Calculated properties

r2SCAN+SOC predicts that the point defect v<sub>Sr</sub><sup>0</sup> in SrZn<sub>3</sub>Ga<sub>2</sub> intermetallic (space group No. 191) (36-atom cell, from the pure elements) (remark: doubtful: it includes the strain energy of another functional's geometry) has a ΔE<sub>f</sub> of 2.2 eV.
HISS predicts that the (11-20) surface of MnPbTeO6 (space group P312) (7.7 Å film) (remark: not the ground state) has an E<sub>vac</sub> − E<sub>VBM</sub> of 8.1 eV.
MACE-MPA-0 (machine-learned potential) gives CoNi5Cu4 (space group P4/mmm) an E<sub>form</sub> of 0.0 eV per atom.
r2SCAN+SOC predicts that Br substituting for Se in TaMoS3Se (space group R3m) (1 in 4) (remark: doubtful: it includes the strain energy of another functional's geometry) has a substitution energy E<sub>sub</sub> of 0.7 eV.